Simulation summary

Q: What does PET-OMAD-S (machine-learned potential) give for HfZr3O8 in I-42m (+0.8% biaxial strain in the (110) plane)?
A: The volume is 11.1 Å³/atom.

Q: What does r2SCAN+D3(BJ) give for W$_{3}$NbS$_{7}$Se in P3m1 (+2% equibiaxial strain in (0001))?
A: The volume is 19.2 Å³/atom.